Computed values

NaSrTiNbO6 [F-43m] | mBJ (remark: doubtful) | hole mass (harmonic mean over directions): 1.749 m_e
HfZrPdS6 [P1], biaxial ε_∥ = +2%, (010) plane | r2SCAN | hole mass (harmonic mean over directions): 0.705 m_e
C14H24Pb2 [C2/m] | HSE06+D3 (remark: doubtful) | hole mass (harmonic mean over directions): 3.232 m_e
NaIn3As2Se2 [P-4m2], in the CuIn3As2Se2 lattice | LDA | hole mass (harmonic mean over directions): 0.201 m_e
C6H6IN [P2_1/m] | rVV10 (remark: doubtful) | hole mass (harmonic mean over directions): 3.452 m_e
Ag4TiTe4 [I-42m] | PBEsol | hole mass (harmonic mean over directions): 0.699 m_e
C4H8N2O2Se [P-1] | PBEsol+D3(BJ) (remark: doubtful: the cell may not be fully relaxed) | hole mass (harmonic mean over directions): 4.059 m_e
TlGaF6 [R-3], biaxial ε_∥ = +1.5%, (0001) plane | PBEsol (remark: doubtful) | hole mass (harmonic mean over directions): 2.864 m_e
C2Cl4N3As [Cmcm] | rVV10 (remark: doubtful) | hole mass (harmonic mean over directions): 1.733 m_e
Pb2Cd2SSe3 [P3m1] | PBEsol | hole mass (harmonic mean over directions): 0.525 m_e
CuAgC4N6 [Amm2], (001) plane strained biaxially by +2%, remaining dimensions unchanged | PBEsol (remark: doubtful) | hole mass (harmonic mean over directions): 3.124 m_e
LaInGeN2O2 [P3m1] | PBEsol | hole mass (harmonic mean over directions): 1.424 m_e